r2SCAN+rVV10 run on cadmium indium aluminum sulfide (CdInAlS4) (space group Imma, No. 74) finished: energy of formation = -0.90 eV/atom
r2SCAN run on yttrium aluminum oxide (Y3AlO6) (space group Cmc2_1, No. 36) finished: energy of formation = -3.74 eV/atom
r2SCAN run on FeCo6Pt3 intermetallic (space group C2/m, No. 12) finished: energy of formation = -0.08 eV/atom
r2SCAN run on BaRb5CsSi8O20 (space group Pm, No. 6) finished: energy of formation = -2.79 eV/atom
HSE06 run on lithium uranium fluoride (Li3UF6) (space group Cmcm, No. 63) finished: energy of formation = -3.42 eV/atom
r2SCAN run on tantalum telluride (TaTe) (space group Pnma, No. 62) finished: energy of formation = -0.09 eV/atom
r2SCAN+D4 run on lithium silver telluride (Li2Ag4Te3) (space group P2/c, No. 13) finished: energy of formation = -0.43 eV/atom
r2SCAN run on aluminum titanium niobium nitride (AlTi3Nb2N3) (space group P4/mmm, No. 123) finished: energy of formation = -1.35 eV/atom
r2SCAN run on ZrH3 (space group Pm-3n) finished: energy of formation = -0.40 eV/atom
r2SCAN run on W2MoO7F2 (space group C2) finished: energy of formation = -2.41 eV/atom
r2SCAN+rVV10 run on RbSb3Se5 (space group P2_1/c, No. 14) finished: energy of formation = -0.53 eV/atom
r2SCAN+D4 run on cadmium aluminum telluride (Cd2Al2Te5) (space group P-3m1, No. 164) finished: energy of formation = -0.45 eV/atom
r2SCAN run on palladium gold hydride (PdAu3H) (space group R-3m, No. 166) finished: energy of formation = -0.04 eV/atom
r2SCANh run on Ta2V4O9 (space group C2/c) finished: energy of formation = -2.82 eV/atom
r2SCAN+U run on cesium cobalt tin oxide (Cs2CoSnO4) (space group I-4, No. 82) finished: energy of formation = -1.63 eV/atom
r2SCAN run on rubidium silver tantalum telluride (RbAg2TaTe4) (space group Pna2_1, No. 33) finished: energy of formation = -0.53 eV/atom
r2SCAN run on barium lead scandium sulfide (Ba2PbSc2S6) (space group C2/c, No. 15) finished: energy of formation = -2.01 eV/atom
r2SCAN+rVV10 run on cubic spinel zinc thioaluminate finished: energy of formation = -1.23 eV/atom
r2SCAN run on molybdenum germanide (Mo2Ge3) (space group P-4c2, No. 116) finished: energy of formation = 0.08 eV/atom
r2SCAN run on Al16SiAs15 (space group I-43m, No. 217) finished: energy of formation = -0.55 eV/atom
r2SCAN run on Al3CuSb2Te2 (space group P-4m2, No. 115) finished: energy of formation = -0.34 eV/atom
r2SCAN+U run on Mo2O5 (molybdenum pentoxide) (space group Pmmn, No. 59) finished: energy of formation = -1.92 eV/atom
r2SCAN+rVV10 run on InSiPS (space group Cmc2_1, No. 36) finished: energy of formation = -0.36 eV/atom
r2SCAN+rVV10 run on CuCl2 (copper(II) chloride) (space group Pnma, No. 62) finished: energy of formation = -0.80 eV/atom; vs experimental value: CuCl2 (C2/m): formation enthalpy = -220.1 kJ/mol (298 K)
r2SCAN+rVV10 run on ZnGeAs2 (zinc germanium arsenide) (space group Pbam, No. 55) finished: energy of formation = -0.14 eV/atom; vs experimental value: ZnGeAs2 (I-42d): formation enthalpy = -73.2 kJ/mol
r2SCAN run on B1 thorium monoantimonide finished: energy of formation = -1.09 eV/atom
HSE06 run on MgAg2GeSe4 (space group I-42m, No. 121) finished: energy of formation = -0.56 eV/atom
r2SCAN+U run on Tm9Cr3Sb4O28 (space group P2) finished: energy of formation = -3.10 eV/atom
r2SCAN run on calcium lanthanum bismuth telluride (Ca3LaBiTe3) (space group P4/mmm, No. 123) finished: energy of formation = -1.72 eV/atom
r2SCAN run on titanium zinc germanide (TiZnGe) (space group Cmcm, No. 63) finished: energy of formation = -0.32 eV/atom
r2SCAN run on terbium titanium oxide (Tb4Ti3O12) (space group P-1, No. 2) finished: energy of formation = -3.66 eV/atom
r2SCAN+rVV10 run on NOF (space group P212121) finished: energy of formation = -0.51 eV/atom